Calculated properties

| Crystal | Space group | System | Method | Remark | Result |
|---|---|---|---|---|---|
| α-NaFeO2-type HfSrN2 | R-3m | - | PET-MAD-S 1.6 (machine-learned potential) | - | cell volume per atom 14 Å³ per atom |
| AlTeSe | P1 | fixed ScTeSe cell | PET-MAD-S 1.6 (machine-learned potential) | - | lowest Γ-point phonon frequency excluding acoustic modes (imaginary reported as negative) 47.02 1/cm |
| Ga4HgAs4Se | R3m | - | PET-OMAD-S+D3(BJ) (machine-learned potential) | - | incompressibility 66 GPa |
| BiNaSTe | R3m | - | DFT (PBEsol) | - | theoretical electronic band gap 1.4 eV |
| TaPt2Se5Te | Cm | - | r2SCAN+D3(BJ) | - | average distance from Se to its 3 nearest neighbors 2.573 Å |
| Cd2MgS3 | P-3m1 | - | DFT (r2SCAN) | - | cell volume per atom 19 Å³ per atom |
| IrNiMg2 | Fm-3m | - | DFT-LDA | - | average DOS within approximately ±0.2 eV of the Fermi level 0.396 states/eV per atom; mean Fermi speed 6.518 10⁵ m/s |
| GaIn5AsPSb4 | Cm | +1% strain applied along the [100] axis | DFT-LDA | - | theoretical electronic band gap 0.0 eV |
| Ba6Se3Te2S | C2/m | - | hybrid DFT (HSE06) | - | theoretical electronic band gap 2.6 eV |
| Pd10MgZn | C2/m | - | HISS | - | theoretical electronic band gap 0.0 eV |
| MoLa6O12 | R-3 | pressure: 8 GPa | DFT (r2SCAN) | - | cell volume per atom 15 Å³ per atom |
| Na3WO3F3 | R3 | - | r2SCAN+D3(BJ)-ATM | - | average electron effective mass 2.68 m_e |
| Al4GaAsSb4 | R3m | (0001) in-plane biaxial strain of +3%, no out-of-plane cell relaxation | DFT (PBEsol) | without LO-TO splitting | highest phonon wavenumber at q = 0 (without LO–TO splitting) 334 1/cm |
| L12 Pd3Ti | - | (111)-plane biaxial strain: +1.5% | SevenNet-l3i5 (machine-learned potential) | - | lowest Γ-point phonon frequency excluding acoustic modes (imaginary reported as negative) -34.83 1/cm |
| ZnTi2N MAX phase | - | (0001)-plane biaxial strain: +1% | DFT (r2SCAN) | - | out-of-plane strain ε_⊥ for the (0001) orientation -0.529 % |
| NaSrAlF6 | P312 | - | hybrid DFT (HSE06) | doubtful: two programs disagree under PBEsol | theoretical minimum direct energy gap 9.197 eV |